Computed values

B2 PdCu [Pm-3m]; DFT-r2SCAN; DOS near E_F (about ±0.4 eV): 1.055 states/eV per atom; Voigt–Reuss–Hill shear modulus: 50.24 GPa; Young's modulus E in the Hill approximation: 137.5 GPa; C11: 196.9 GPa; C12: 162.2 GPa; C44: 98.73 GPa
Ni2SnGe3 [Pn-3m]; AM05; ΔE_f: -0.20 eV/atom